DFT results

amorphous SiO2 capped with amorphous HfO2, O vacancy with added 2 H (charge -2; 1.1 Å into the amorphous HfO2 from the interface; nearest its centre are H at 0.9 Å, H at 1.1 Å and Hf at 1.6 Å) in a stack | PBEsol on HSE06 geometries (remark: atoms' shifts narrowly missed their lab check; one small model of the interface) | change in initial-state Hf 4f binding energy caused by the defect at one atom 1.6 Å from its centre: -0.91 eV | change in initial-state Si 2p binding energy caused by the defect at one atom 2.2 Å from its centre: -1.21 eV | change in initial-state Hf 4f binding energy caused by the defect at one atom 2.4 Å from its centre: -0.51 eV | change in initial-state O 1s binding energy caused by the defect at one atom 2.6 Å from its centre: -0.30 eV | initial-state contribution to the defect-induced O 1s binding-energy shift ΔEB of an individual atom 2.9 Å from the defect center (algebraically lower of 2 distinct shifts at that distance): -0.55 eV | initial-state O 1s BE shift due to the defect for the atom with the higher of 2 distinct values 2.9 Å from its center: -0.40 eV
In-doped diamond (Fd-3m) with [In] = 2.8×10²¹ cm⁻³ (1.56 at.% on C sites), neutral dopants in a periodic supercell, undoped r2SCAN lattice parameters, without SOC | LAK on r²SCAN geometries (remark: not checked against measurements; the valence band edge is ill-defined) | calculated second-lowest minority-spin in-gap impurity band, mean energy above the VBM: 1.12 eV | calculated energy of the bottom of the second-lowest minority-spin in-gap impurity band above the valence-band maximum: 0.97 eV | calculated top edge of the second-lowest spin-minority impurity band in the band gap relative to the valence band maximum: 1.40 eV | filling of the second-lowest minority-spin dopant-induced band in the gap: 52 % | fraction on In of the second-lowest minority-spin impurity band in the band gap: 26 % | weight of the second-lowest minority-spin in-gap impurity band on the atoms neighboring In: 36 %
amorphous InGaO_x (In/Ga = 2/1), O atom (bonded to 2 In and 1 Ga at 1.84 to 2.21 Å), defect-free quenched configuration #5 | DFT-r2SCAN (remark: such values missed their lab check; a learned potential made the glass) | ¹⁷O QCC (C_Q): 5.40 MHz | ηQ: 0.23
bare rutile TiO2(110), Si atom (in Cl3Si; bonded to 3 Cl, and to Ti of the surface) of the adsorbed product of the step Si2Cl6 → SiCl3* + SiCl3* (SiCl3 = trichlorosilyl), coverage 0.87 per nm² | HSE06 ΔSCF on r²SCAN+rVV10 geometries (remark: its lab check passed, but had no case like this; the product may have lower forms) | binding energy Eb of the silicon 2p3/2 level with respect to the vacuum level of the surface without adsorbates (calibrated to one measured line): 107.18 eV